Task: estimate the HSE06 result for a neutral In antisite on the Al site (site 1 of 3) in Al3GaInN5 (space group Imm2) (50-atom cell, from the pure elements).
Answer: formation enthalpy 3.4 eV

Q: What does LDA give for the neutral Ge vacancy (site 3 of 4) in Ni4Pt4Ge5Si3 (space group Cm) (32-atom cell, from the pure elements) (remark: doubtful: it includes the strain energy of another functional's geometry)?
A: The formation enthalpy is 1.7 eV.

Q: What does PBEsol give for neutral interstitial O in Al5InP2Sb4 (space group P1) (36-atom cell, from the pure elements)?
A: The formation enthalpy is -2.8 eV.

Q: What does HSE06 give for a neutral native W interstitial in WYN3 (space group Cmcm) (30-atom cell, from the pure elements) (remark: doubtful: it includes the strain energy of another functional's geometry)?
A: The formation enthalpy is 4.5 eV.

Q: What does PET-OMat-S (machine-learned potential) give for a neutral P antisite on the Al site in AlIn3P3As (space group Pmm2) (32-atom cell, from the pure elements)?
A: The formation enthalpy is 2.6 eV.

Q: What does r²SCAN give for a neutral Se vacancy (site 4 of 6) in Pt4SSe6Te (space group Cm) (24-atom cell, from the pure elements) (remark: doubtful: it includes the strain energy of another functional's geometry)?
A: The formation enthalpy is 1.7 eV.

Q: What does r²SCAN give for the neutral Zn vacancy (site 2 of 3) in Zn7MgO8 (space group I-42m) (32-atom cell, from the pure elements)?
A: The formation enthalpy is 6.0 eV.

Q: What does HSE06 give for the neutral Ba vacancy in ZnSr2Ba (space group C2/m) (32-atom cell, from the pure elements) (remark: doubtful: it includes the strain energy of another functional's geometry)?
A: The formation enthalpy is 1.6 eV.

Task: estimate the LDA result for a neutral As-on-Al antisite (next to 1 As and 3 P) in GaAl6P4As3 (space group Imm2) (28-atom cell, from the pure elements) (remark: doubtful: it includes the strain energy of another functional's geometry).
Answer: formation enthalpy 2.6 eV

Q: What does HSE06 give for a neutral native Au interstitial in Sn3Cu2Au (space group P-3m1) (36-atom cell, from the pure elements) (remark: doubtful: it includes the strain energy of another functional's geometry)?
A: The formation enthalpy is 0.3 eV.

Task: estimate the PBEsol result for a neutral Al antisite on the Sb site (next to 1 Al and 3 In) in Al5InP4Sb2 (space group P3m1) (48-atom cell, from the pure elements).
Answer: formation enthalpy 0.3 eV

Task: estimate the PBEsol result for the neutral Ti vacancy (site 2 of 2) in AlIr2Mn2Ti2Ge (space group P-4m2) (32-atom cell, from the pure elements).
Answer: formation enthalpy 3.2 eV

Q: What does PET-OMat-S (machine-learned potential) give for a neutral native N interstitial in Ti6CN (space group P-31c) (48-atom cell, from the pure elements)?
A: The formation enthalpy is -3.8 eV.

Q: What does r²SCAN give for the neutral Rh vacancy in NiRh2MgC (space group P4/mmm) (30-atom cell, from the pure elements)?
A: The formation enthalpy is 1.5 eV.

Task: estimate the PBEsol result for a neutral Si vacancy (next to 2 C) in GeSiC (space group Cm) (36-atom cell, from the pure elements).
Answer: formation enthalpy 2.0 eV

Task: estimate the PET-OMat-S (machine-learned potential) result for the neutral Ag vacancy (site 1 of 2) in Ag3SiTe4 (space group Pmn21) (32-atom cell, from the pure elements).
Answer: formation enthalpy 0.8 eV